Al3Sc(111)/Ru(0001) coincidence interface containing interstitial oxygen, most stable site, 1 solute atom per 0.87 nm² of interface area, commensurate at 3:13 surface cells, rotation 16.1°, ε(Ru) = 2.7% and 2.7% by r²SCAN (remark: an idealized interface, with no sites tried inside the Ru) → distance between the oxygen solute and its closest aluminum neighbor 1.82 Å, distance between the oxygen solute and its closest scandium neighbor 2.11 Å, V_Vor(O solute) 10.5 Å^3
interstitial O at the Σ5 (310)[001] symmetric tilt grain boundary in CsCl-type IrAl, most stable site, one solute atom per 0.85 nm² by r²SCAN → distance between the oxygen solute and its closest aluminum neighbor 1.77 Å, Bader charge of solute O -1.74 e, V_Vor(O solute) 11.4 Å^3
interstitial O at the Σ7 (321)[-111] symmetric tilt grain boundary in CsCl-type RuAl, most stable site, one solute atom per 1.00 nm² by r²SCAN → distance between the oxygen solute and its closest aluminum neighbor 1.80 Å, distance between the oxygen solute and its closest ruthenium neighbor 2.14 Å, Bader charge of solute O -1.49 e, Hirshfeld-partitioned magnetic moment of solute O 0.00 Bohr magnetons, V_Vor(O solute) 10.5 Å^3
oxygen at the coincidence-lattice interface between Ir(111) and the N-terminated (000-1) face of wurtzite-structure AlN, minimum-energy site, areal solute density 1/0.77 nm⁻², commensurate 4:3 surface cells, θ = 30°, ε(AlN) = 1%, 1% by r²SCAN (remark: an idealized interface, with no sites tried inside the AlN; a lower, rearranged form isn't counted) → distance between the oxygen solute and its closest aluminum neighbor 1.90 Å, distance between the oxygen solute and its closest iridium neighbor 1.94 Å, distance between the oxygen solute and its closest nitrogen neighbor 2.39 Å, Bader charge of solute O -1.06 e, V_Vor(O solute) 9.8 Å^3